Relaxed structures from a DFT study of interstitial H near the interface of Al2O3 on In0.5Ga0.5As(110)

They can include metastable forms and reference structures, such as a clean host or a free molecule. Learned potentials proposed many of the starting structures, and made any amorphous part.

A periodic cell (Al60As54Ga30H5In24O90, charge -1), relaxed in r2SCAN:
263
Lattice="11.849 0 0 0 12.4576 0 0.4713 -0.3127 30.4117" pbc="T T T"
As 1.706 4.212 0.172
As 1.732 8.33 0.22
As 7.372 8.417 0.235
As 1.703 0.069 0.285
H 10.554 8.384 0.317
As 7.5 0.176 0.461
As 7.65 4.287 0.454
Ga 3.155 6.277 0.532
Ga 8.821 6.501 0.605
Ga 9.461 9.534 0.759
Ga 2.819 2.187 0.893
Ga 2.816 10.398 0.867
Ga 8.739 2.149 1.001
H 8.594 11.823 1.148
In 0.198 0.05 2.435
In 0.233 4.245 2.356
In 0.319 8.293 2.45
As 10.419 6.292 2.527
In 6.087 8.344 2.496
In 6.021 0.084 2.606
In 6.044 4.279 2.57
As 4.478 2.177 2.686
As 10.479 2.155 2.676
As 4.442 6.31 2.652
As 4.492 10.428 2.653
As 10.54 10.38 2.735
As 1.728 0.043 4.615
As 1.709 4.209 4.59
As 7.686 4.185 4.635
Ga 9.072 6.257 4.626
As 1.777 8.317 4.647
As 7.677 8.322 4.605
As 7.677 0.031 4.655
Ga 3.073 2.139 4.719
Ga 9.05 2.109 4.713
Ga 3.132 6.248 4.707
Ga 3.099 10.422 4.686
Ga 9.029 10.396 4.686
In 0.147 0.022 6.696
In 6.078 0.028 6.734
In 0.145 4.179 6.685
In 6.094 4.166 6.726
As 10.394 6.247 6.727
In 0.14 8.323 6.684
In 6.085 8.314 6.689
As 4.489 10.399 6.725
As 10.397 10.403 6.74
As 4.47 2.103 6.769
As 10.404 2.098 6.774
As 4.491 6.233 6.76
As 1.741 0.007 8.785
As 7.665 0.013 8.827
Ga 3.097 2.091 8.832
Ga 9.037 2.081 8.835
As 1.726 4.16 8.79
As 7.676 4.153 8.825
Ga 3.096 6.234 8.79
Ga 9.039 6.234 8.807
As 1.731 8.312 8.774
As 7.678 8.309 8.783
Ga 3.106 10.385 8.766
Ga 9.031 10.396 8.791
As 4.476 6.209 10.833
As 4.499 10.366 10.795
In 6.057 0.011 10.901
In 11.995 -0.004 10.865
As 4.455 2.072 10.917
As 10.387 2.07 10.915
In 6.072 4.136 10.902
In 11.999 4.134 10.889
As 10.4 6.214 10.895
In 6.074 8.277 10.851
In 11.993 8.304 10.863
As 10.38 10.379 10.853
As 1.777 -0.056 12.928
Ga 3.124 6.201 12.878
As 1.773 8.289 12.916
Ga 3.175 10.352 12.855
Ga 8.932 10.385 12.854
As 7.604 0.019 13.012
Ga 3.13 2.036 13.021
Ga 8.998 2.061 12.979
As 1.777 4.12 12.959
As 7.626 4.143 13.023
Ga 9.02 6.203 12.964
As 7.635 8.259 12.955
In 11.865 -0.098 14.86
As 10.273 10.308 14.866
As 4.596 10.411 14.861
As 10.464 2.061 14.985
In 12.053 4.113 15.043
As 4.391 6.181 14.985
As 10.454 6.193 15.006
In 6.015 8.231 15.033
In 11.965 8.352 14.954
In 6.017 4.104 15.132
As 4.464 2.017 15.161
In 6.246 0.014 15.301
Ga 2.622 6.463 16.688
Ga 3.061 10.344 16.735
As 1.617 -0.084 16.915
Ga 8.914 10.27 16.924
Ga 2.806 2.034 17.019
As 7.93 3.839 16.987
Ga 9.029 6.028 17.008
As 7.575 8.063 17.163
As 1.422 8.515 17.154
Ga 9.603 1.764 17.306
As 1.507 4.265 17.324
As 7.809 -0.011 17.44
H 4.039 10.497 17.969
H 7.172 3.998 18.29
O 3.592 6.614 18.326
O 10.323 9.968 18.278
O 10.826 2.801 18.449
O 3.398 1.423 18.893
O 9.979 5.527 18.857
O 10.464 0.464 19.019
O 4.978 4.031 19.132
Al 11.344 4.419 19.099
Al 10.97 11.321 19.203
Al 2.097 0.113 19.281
Al 3.787 5.25 19.395
Al 3.854 7.813 19.586
Al 7.03 8.413 19.61
O 5.15 8.994 19.568
Al 9.733 9.071 19.711
O 8.042 9.842 19.675
O 0.781 11.155 19.719
O 8.752 7.63 19.868
Al 11.158 1.796 19.961
Al 4.017 2.65 19.992
O 6.26 11.524 20.056
O 2.772 4.053 20.23
O 3.184 11.242 20.24
O 1.097 1.336 20.259
Al 8.993 5.997 20.251
Al 4.843 10.581 20.325
O 5.927 2.259 20.409
Al 6.241 3.976 20.39
O 0.696 5.662 20.408
O 2.287 8.326 20.351
O 7.342 5.351 20.529
O 4.512 6.462 20.524
Al 1.867 10.072 20.527
O 11.281 8.509 20.642
O 10.921 3.573 20.736
Al 6.303 0.633 20.753
O 10.062 10.715 20.755
Al 8.086 11.158 20.767
Al 0.773 7.357 20.899
O 8.034 0.484 21.103
O 6.684 7.909 21.381
Al 1.653 4.576 21.495
Al 5.929 6.281 21.604
O 10.652 1.148 21.68
O 3.532 2.104 21.666
Al 1.841 1.745 21.793
O 5.44 4.46 21.91
O 9.809 5.897 21.872
Al 11.162 9.912 21.968
O 5.22 0.361 22.06
O 1.168 9.92 22.141
O 4.965 10.141 22.094
Al 8.994 1.364 22.235
Al 10.187 4.16 22.24
O 7.75 10.434 22.39
O 1.122 3.163 22.513
Al 6.44 9.212 22.546
O 8.721 3.102 22.593
O 2.615 5.402 22.714
O 0.554 7.037 22.707
O 1.389 0.452 22.94
Al 4.805 1.921 22.988
Al 10.612 7.109 23.012
Al 11.441 0.374 23.061
O 5.188 6.553 23.17
O 10.391 8.835 23.151
Al 4.74 11.559 23.237
Al 4.318 4.985 23.342
O 11.021 11.189 23.301
O 8.924 0.382 23.707
O 11.113 4.349 23.712
Al 1.942 9.608 23.707
O 2.882 8.131 23.814
O 6.435 1.919 23.867
Al 1.951 6.574 23.921
O 4.255 3.367 24.031
Al 7.95 11.325 23.956
O 4.068 0.685 24.136
Al 7.568 3.262 24.102
O 3.178 10.846 24.108
O 6.115 8.697 24.178
O 6.252 11.651 24.172
Al 0.444 2.943 24.296
O 11.152 1.519 24.359
Al 4.514 7.605 24.403
Al 2.328 0.51 24.463
O 6.881 4.713 24.636
O 10.124 6.693 24.638
Al 10.696 9.969 24.596
O 2.043 2.187 24.935
O 3.587 5.976 24.907
O 0.672 9.589 24.896
O 8.845 10.201 24.956
Al 9.456 1.228 25.243
Al 6.008 0.622 25.272
O 8.79 2.883 25.334
Al 11.219 5.29 25.255
O 0.896 6.351 25.395
Al 3.669 2.739 25.564
O 12.083 3.798 25.843
Al 6.545 8.458 25.896
O 2.03 -0.249 26.004
O 7.711 0.447 25.962
Al 3.289 10.97 25.958
O 7.521 6.965 26.06
O 4.815 8.1 26.127
Al 9.275 6.983 26.195
O 5.002 1.766 26.312
Al 6.84 5.272 26.274
O 4.908 11.38 26.253
O 10.764 10.228 26.362
Al 3.769 5.557 26.64
O 2.974 3.937 26.726
O 10.164 5.542 26.723
O 2.506 9.625 26.785
Al 0.634 9.85 26.78
Al 8.98 10.019 26.805
O 10.074 1.413 26.869
O 7.121 9.762 26.92
O 5.361 5.37 27.074
Al 8.968 3.006 27.15
Al 1.303 3.614 27.243
Al 1.165 6.755 27.156
O 9.452 8.299 27.337
O 2.886 6.897 27.442
O 7.724 4.287 27.473
Al 3.722 8.508 27.515
O 12.135 8.193 27.638
Al 5.732 10.688 27.659
Al 1.726 0.273 27.788
Al 7.893 0.302 27.765
O 0.928 1.939 27.804
O 0.711 5.206 27.945
O 0.538 11.366 27.904
O 9.068 11.451 27.878
Al 4.929 1.182 28.06
O 6.217 -0.147 28.221
O 3.371 0.501 28.175
Al 11.064 1.791 28.272
O 7.983 1.978 28.25
O 10.364 3.432 28.346
Al 10.816 5.11 28.314
O 4.717 9.543 28.463
Al 10.726 11.467 28.682
Al 6.904 3.306 28.83
Al 10.667 8.187 28.751
O 5.383 2.543 29.015
O 10.357 6.448 29.291
O 10.791 0.583 29.441
O 10.55 9.866 29.375
H 4.724 5.933 29.82

A periodic cell (Al60As54Ga30H5In24O90, net moment 1 μB), relaxed in r2SCAN:
263
Lattice="11.849 0 0 0 12.4576 0 0.4713 -0.3127 30.4117" pbc="T T T"
As 1.642 4.231 0.147
As 7.33 8.292 0.191
As 1.562 0.123 0.338
As 7.79 4.164 0.427
Ga 3.182 6.184 0.472
As 2.051 8.472 0.482
Ga 3.211 10.776 0.625
Ga 9.037 1.917 0.665
Ga 8.868 6.479 0.672
Ga 8.912 10.051 0.735
As 7.692 12.297 0.822
Ga 2.728 2.194 0.862
H 8.524 12.321 2.089
In 0.205 4.191 2.364
In 0.293 8.325 2.443
In 0.157 -0.024 2.512
In 6.11 4.184 2.51
As 10.45 6.284 2.545
In 6.042 8.298 2.494
As 4.443 2.144 2.614
As 10.46 2.095 2.642
As 4.453 6.215 2.606
As 10.436 10.31 2.637
In 5.831 12.409 2.748
As 4.354 10.293 2.777
As 1.71 -0.02 4.648
As 1.682 4.15 4.579
As 7.661 4.166 4.629
Ga 9.043 6.244 4.632
As 7.633 8.29 4.601
As 7.616 -0.001 4.695
Ga 3.058 2.086 4.693
Ga 8.996 2.081 4.666
Ga 3.104 6.189 4.666
As 1.718 8.252 4.661
Ga 8.996 10.361 4.671
Ga 3.038 10.342 4.801
In 0.11 -0.006 6.715
As 10.354 2.059 6.738
In 0.111 4.13 6.681
In 6.056 4.134 6.72
As 4.446 6.197 6.732
As 10.353 6.196 6.731
In 6.05 8.268 6.703
In 11.935 8.273 6.707
As 10.363 10.37 6.724
In 6.039 -0.01 6.792
As 4.437 2.067 6.756
As 4.46 10.352 6.794
As 1.703 -0.025 8.798
Ga 3.06 2.059 8.828
Ga 9.004 2.053 8.823
As 1.688 4.126 8.784
As 7.633 4.118 8.819
Ga 3.055 6.2 8.778
Ga 9 6.192 8.816
As 1.693 8.278 8.781
As 7.648 8.271 8.784
Ga 3.064 10.351 8.814
Ga 8.999 10.36 8.786
As 7.64 -0.02 8.855
As 4.442 6.181 10.817
As 4.468 10.338 10.825
As 10.347 10.35 10.847
In 6.022 -0.015 10.925
In 11.958 -0.029 10.88
As 4.419 2.043 10.91
As 10.35 2.045 10.906
In 6.035 4.106 10.903
In 11.967 4.104 10.893
As 10.365 6.181 10.895
In 6.041 8.247 10.856
In 11.954 8.272 10.873
As 1.745 -0.079 12.935
Ga 3.096 6.179 12.871
As 1.744 8.264 12.916
Ga 3.143 10.329 12.881
Ga 8.898 10.361 12.851
As 7.574 -0.004 13.025
Ga 3.098 2.012 13.02
Ga 8.964 2.041 12.979
As 1.751 4.098 12.954
As 7.589 4.118 13.021
Ga 8.983 6.177 12.964
As 7.603 8.236 12.956
In 11.834 -0.112 14.867
In 11.929 8.327 14.949
As 10.249 10.29 14.856
As 4.561 10.391 14.887
As 10.437 2.048 14.982
In 12.028 4.097 15.04
As 4.364 6.163 14.979
As 10.421 6.169 14.997
In 5.986 8.213 15.039
In 5.987 4.085 15.137
As 4.436 1.997 15.159
In 6.216 -0.005 15.318
Ga 2.597 6.452 16.683
Ga 3.008 10.319 16.747
As 1.584 -0.094 16.924
Ga 8.901 10.26 16.919
Ga 2.781 2.022 17.018
As 7.907 3.825 16.988
Ga 9.006 6.014 17.005
As 7.56 8.053 17.159
As 1.372 8.486 17.153
Ga 9.584 1.76 17.309
As 1.488 4.253 17.318
As 7.799 -0.024 17.445
H 3.972 10.455 17.995
H 7.156 3.982 18.297
O 3.57 6.615 18.32
O 10.315 9.967 18.272
O 10.806 2.8 18.453
O 3.385 1.42 18.892
O 9.962 5.521 18.85
O 10.458 0.464 19.026
O 4.958 4.032 19.12
Al 11.333 4.42 19.088
Al 10.969 11.32 19.192
Al 2.089 0.114 19.286
Al 3.766 5.25 19.387
Al 3.846 7.814 19.576
Al 7.022 8.413 19.599
O 5.143 8.996 19.565
Al 9.725 9.075 19.708
O 8.032 9.843 19.667
O 0.774 11.152 19.727
O 8.747 7.633 19.868
Al 11.159 1.798 19.959
Al 4.008 2.65 19.986
O 6.249 11.531 20.058
O 2.753 4.046 20.223
Al 8.982 5.998 20.244
O 1.095 1.333 20.274
O 2.281 8.334 20.347
Al 4.834 10.583 20.315
O 3.179 11.255 20.252
O 5.919 2.259 20.386
Al 6.228 3.975 20.369
O 0.688 5.671 20.392
O 7.329 5.352 20.525
O 4.502 6.46 20.515
Al 1.867 10.078 20.533
O 11.271 8.514 20.649
O 10.937 3.581 20.739
O 10.053 10.717 20.749
Al 8.084 11.169 20.746
Al 6.296 0.64 20.751
Al 0.768 7.363 20.884
O 8.029 0.495 21.096
O 6.674 7.91 21.37
Al 1.629 4.574 21.479
Al 5.926 6.276 21.586
O 10.655 1.163 21.682
O 3.537 2.113 21.675
Al 1.848 1.749 21.803
O 5.424 4.448 21.895
O 9.803 5.899 21.865
Al 11.162 9.923 21.961
O 5.229 0.379 22.076
O 1.17 9.934 22.15
O 4.957 10.152 22.09
Al 8.994 1.375 22.222
Al 10.19 4.167 22.239
O 7.746 10.45 22.374
O 1.123 3.165 22.526
Al 6.441 9.224 22.521
O 8.725 3.108 22.599
O 2.598 5.407 22.69
O 0.543 7.04 22.695
O 1.4 0.465 22.965
Al 4.808 1.935 23.001
Al 10.604 7.12 22.994
Al 11.451 0.391 23.056
O 5.186 6.536 23.155
O 10.404 8.848 23.165
Al 4.74 11.569 23.234
Al 4.293 4.98 23.311
O 11.024 11.209 23.288
O 8.923 0.405 23.702
O 11.111 4.354 23.72
Al 1.952 9.633 23.712
O 2.871 8.143 23.791
O 6.433 1.928 23.895
Al 1.938 6.583 23.896
Al 7.944 11.35 23.929
O 4.255 3.381 24.046
Al 7.578 3.263 24.106
O 6.126 8.7 24.149
O 3.195 10.858 24.142
O 4.068 0.698 24.16
O 6.246 11.648 24.179
Al 0.448 2.961 24.305
O 11.163 1.524 24.371
Al 4.508 7.608 24.351
Al 2.323 0.533 24.498
O 6.921 4.727 24.639
O 10.096 6.681 24.615
Al 10.707 10.004 24.587
O 3.553 5.984 24.882
O 0.68 9.634 24.906
O 8.864 10.248 24.935
O 2.042 2.208 24.966
Al 9.481 1.241 25.23
Al 5.981 0.612 25.287
O 8.808 2.89 25.345
Al 11.203 5.305 25.26
O 0.872 6.377 25.377
Al 3.678 2.757 25.585
O 12.064 3.813 25.862
Al 6.526 8.48 25.874
O 7.718 0.439 25.954
Al 3.319 11.018 25.986
O 2.028 -0.229 26.054
O 7.498 6.986 26.066
Al 9.246 7.006 26.148
O 4.798 8.091 26.056
O 5.005 1.779 26.344
Al 6.827 5.284 26.27
O 4.935 11.465 26.292
O 10.767 10.292 26.363
Al 3.752 5.578 26.613
O 2.965 3.959 26.738
O 10.175 5.629 26.764
O 2.511 9.678 26.804
Al 0.646 9.929 26.766
Al 8.971 10.083 26.762
O 10.07 1.388 26.883
O 7.134 9.801 26.874
Al 8.967 3.032 27.149
O 5.342 5.388 27.051
Al 1.149 6.792 27.119
Al 1.296 3.646 27.259
O 9.438 8.351 27.268
O 2.867 6.924 27.423
Al 3.73 8.504 27.429
O 7.713 4.292 27.473
O 12.155 8.258 27.625
Al 7.926 0.323 27.722
Al 5.764 10.707 27.675
O 0.931 1.956 27.838
Al 1.747 0.292 27.865
O 0.714 5.256 27.944
O 0.489 11.421 27.977
O 9.07 11.437 27.972
Al 4.959 1.177 28.092
O 3.402 0.487 28.23
Al 11.066 1.831 28.249
O 6.29 -0.144 28.276
O 8.023 1.977 28.27
O 10.387 3.486 28.314
O 4.788 9.463 28.34
Al 10.83 5.192 28.357
Al 10.63 8.241 28.612
Al 6.929 3.307 28.848
Al 10.71 11.458 28.795
O 5.41 2.548 29.033
O 10.498 6.6 29.355
O 10.67 0.685 29.507
O 10.571 9.789 29.5
H 4.721 5.878 29.738
H 4.989 10.863 30.29

A periodic cell (Al60As54Ga30H5In24O90, charge +1), relaxed in r2SCAN:
263
Lattice="11.849 0 0 0 12.4576 0 0.4713 -0.3127 30.4117" pbc="T T T"
As 1.682 4.229 0.165
As 7.342 8.282 0.21
As 1.599 0.095 0.361
As 7.806 4.15 0.427
Ga 3.212 6.198 0.489
As 2.085 8.46 0.523
Ga 3.228 10.727 0.612
Ga 9.059 1.902 0.656
Ga 8.885 6.466 0.67
Ga 8.926 10.047 0.739
As 7.709 12.285 0.837
Ga 2.758 2.178 0.862
H 8.531 12.318 2.112
In 0.225 4.176 2.362
In 0.31 8.314 2.446
In 6.137 4.155 2.508
As 10.47 6.271 2.546
In 6.072 8.263 2.512
In 0.177 12.42 2.523
As 4.467 2.123 2.624
As 10.478 2.082 2.641
As 4.483 6.191 2.635
As 10.453 10.3 2.648
In 5.834 12.379 2.745
As 4.38 10.245 2.813
As 1.693 4.13 4.585
As 7.677 4.15 4.636
Ga 9.064 6.22 4.628
As 7.657 8.272 4.624
As 1.722 -0.032 4.666
As 7.627 -0.022 4.708
Ga 3.078 2.07 4.698
Ga 9.01 2.062 4.659
Ga 3.114 6.164 4.675
As 1.726 8.229 4.688
Ga 9.011 10.345 4.675
Ga 3.029 10.322 4.811
In 0.114 -0.011 6.725
As 10.357 2.051 6.744
In 0.122 4.115 6.684
In 6.069 4.122 6.722
As 4.456 6.183 6.743
As 10.359 6.179 6.737
In 6.057 8.252 6.709
In 11.927 8.259 6.721
As 10.37 10.363 6.736
In 6.043 -0.016 6.797
As 4.447 2.06 6.765
As 4.474 10.342 6.799
As 1.708 -0.027 8.807
Ga 9.006 2.047 8.829
Ga 3.067 2.055 8.834
As 1.691 4.117 8.79
As 7.636 4.108 8.826
Ga 3.06 6.187 8.784
Ga 9.003 6.178 8.817
As 1.7 8.268 8.787
As 7.654 8.26 8.792
Ga 3.055 10.346 8.812
Ga 8.995 10.35 8.789
As 7.647 -0.027 8.863
As 4.444 6.173 10.821
As 4.469 10.331 10.819
As 10.349 10.344 10.849
In 6.014 -0.019 10.923
In 11.954 -0.032 10.883
As 4.42 2.042 10.915
As 10.35 2.04 10.915
In 6.038 4.1 10.91
In 11.969 4.097 10.898
As 10.363 6.171 10.896
In 6.038 8.239 10.858
In 11.945 8.262 10.875
Ga 8.889 10.351 12.848
As 1.746 -0.081 12.932
Ga 3.098 6.167 12.877
As 1.745 8.253 12.91
Ga 3.129 10.323 12.872
As 7.576 -0.011 13.017
Ga 3.098 2.012 13.023
Ga 8.961 2.037 12.991
As 1.746 4.093 12.96
As 7.589 4.112 13.027
Ga 8.981 6.167 12.967
As 7.602 8.228 12.953
As 10.248 10.288 14.845
In 11.835 -0.116 14.864
In 11.912 8.316 14.937
As 4.557 10.378 14.869
As 10.43 2.036 14.995
In 12.023 4.088 15.048
As 4.37 6.155 14.979
As 10.414 6.159 15
In 5.989 8.205 15.04
In 5.996 4.079 15.149
As 4.432 2 15.159
In 6.19 -0.012 15.296
Ga 2.602 6.446 16.683
Ga 3.006 10.33 16.735
As 1.586 -0.086 16.916
Ga 8.898 10.232 16.912
Ga 2.779 2.034 17.022
As 7.913 3.804 17.002
Ga 9.005 5.998 17.017
As 1.383 8.491 17.121
As 7.556 8.04 17.159
Ga 9.612 1.739 17.347
As 1.485 4.261 17.316
As 7.8 -0.048 17.394
H 3.984 10.465 17.971
H 7.151 3.977 18.301
O 3.563 6.624 18.322
O 10.311 9.976 18.267
O 10.825 2.816 18.459
O 3.379 1.433 18.887
O 9.959 5.53 18.852
O 10.451 0.485 19.003
O 4.955 4.044 19.121
Al 11.337 4.439 19.105
Al 10.96 11.334 19.185
Al 2.086 0.123 19.283
Al 3.766 5.262 19.394
Al 3.842 7.826 19.576
Al 7.017 8.425 19.601
O 5.139 9.009 19.557
Al 9.721 9.085 19.706
O 8.027 9.856 19.663
O 0.767 11.166 19.718
O 8.742 7.644 19.861
Al 11.16 1.813 19.966
Al 4.004 2.66 19.985
O 6.246 11.55 20.043
O 2.748 4.058 20.221
Al 8.976 6.01 20.246
O 3.174 11.261 20.237
O 1.091 1.341 20.271
O 2.269 8.344 20.335
Al 4.833 10.597 20.31
O 5.915 2.268 20.382
Al 6.225 3.984 20.371
O 0.677 5.676 20.39
O 7.324 5.364 20.523
O 4.497 6.475 20.517
Al 1.859 10.088 20.527
O 11.265 8.526 20.645
O 10.926 3.59 20.745
O 10.05 10.733 20.743
Al 6.292 0.651 20.755
Al 8.081 11.177 20.75
Al 0.76 7.371 20.884
O 8.027 0.504 21.09
O 6.671 7.921 21.369
Al 1.627 4.583 21.482
Al 5.922 6.287 21.588
O 10.648 1.164 21.675
O 3.534 2.121 21.671
Al 1.845 1.758 21.8
O 5.42 4.459 21.895
O 9.796 5.912 21.866
Al 11.155 9.933 21.96
O 5.224 0.386 22.075
O 1.164 9.945 22.144
O 4.955 10.163 22.083
Al 8.989 1.383 22.222
Al 10.178 4.179 22.244
O 7.742 10.46 22.376
O 1.118 3.173 22.523
Al 6.436 9.234 22.522
O 8.717 3.115 22.602
O 2.595 5.417 22.691
O 0.538 7.049 22.693
O 1.395 0.473 22.961
Al 4.802 1.943 23
Al 10.598 7.129 22.996
Al 11.446 0.398 23.053
O 5.183 6.546 23.157
O 10.397 8.858 23.163
Al 4.735 11.575 23.231
Al 4.291 4.99 23.314
O 11.016 11.218 23.288
O 8.916 0.412 23.701
O 11.106 4.365 23.719
Al 1.943 9.64 23.707
O 2.865 8.151 23.791
O 6.426 1.933 23.895
Al 1.934 6.591 23.897
Al 7.937 11.358 23.935
O 4.249 3.388 24.043
Al 7.569 3.269 24.11
O 6.119 8.71 24.15
O 3.189 10.863 24.135
O 4.063 0.706 24.159
O 6.238 11.653 24.179
Al 0.441 2.971 24.3
O 11.156 1.534 24.365
Al 4.503 7.618 24.354
Al 2.319 0.543 24.492
O 6.909 4.73 24.647
O 10.093 6.692 24.618
Al 10.7 10.012 24.588
O 3.553 5.994 24.884
O 0.673 9.643 24.904
O 8.857 10.254 24.94
O 2.035 2.216 24.967
Al 9.478 1.249 25.227
Al 5.973 0.618 25.287
O 8.801 2.894 25.347
Al 11.198 5.314 25.259
O 0.87 6.382 25.379
Al 3.674 2.765 25.583
O 12.055 3.82 25.859
Al 6.524 8.486 25.873
O 2.028 -0.223 26.046
O 7.709 0.439 25.955
Al 3.314 11.017 25.974
O 7.494 6.992 26.069
O 4.795 8.104 26.061
Al 9.242 7.014 26.15
O 4.996 1.784 26.346
Al 6.821 5.29 26.278
O 4.925 11.473 26.292
O 10.762 10.298 26.369
Al 3.751 5.586 26.615
O 2.963 3.967 26.735
O 10.172 5.637 26.765
O 2.503 9.683 26.797
Al 0.641 9.931 26.764
Al 8.964 10.087 26.767
O 10.068 1.39 26.881
O 7.125 9.805 26.881
Al 8.961 3.035 27.15
O 5.338 5.401 27.064
Al 1.148 6.794 27.122
Al 1.294 3.652 27.247
O 9.432 8.356 27.276
O 2.865 6.931 27.429
Al 3.722 8.514 27.43
O 7.707 4.294 27.48
O 12.153 8.261 27.627
Al 7.915 0.324 27.722
Al 5.753 10.713 27.673
Al 1.744 0.303 27.836
O 0.928 1.964 27.837
O 0.714 5.255 27.948
O 0.49 11.433 27.977
O 9.063 11.441 27.979
Al 4.949 1.183 28.094
O 3.387 0.5 28.244
Al 11.063 1.836 28.244
O 6.278 -0.141 28.281
O 8.019 1.976 28.271
O 10.381 3.488 28.315
Al 10.828 5.194 28.354
O 4.761 9.487 28.352
Al 10.63 8.243 28.614
Al 10.708 11.462 28.79
Al 6.926 3.304 28.851
O 5.407 2.547 29.044
O 10.498 6.599 29.358
O 10.673 0.691 29.509
O 10.571 9.793 29.504
H 4.765 5.892 29.771
H 5.055 10.804 30.364
